At the HISS level, Ge on Si's site with added H near the interface of nitrided SiO2 on the polar faces of 4H-SiC (3.2 Å into the 4H-SiC from interface 1, the Si face, (0001), of 4H-SiC against nitrided SiO2) (remark: one site in one model; shallow levels aren't counted) shows a favoured charge state with the Fermi energy at the 4H-SiC VBM of 1 e and an equilibrium charge state at EF = EC in 4H-SiC of -1 e.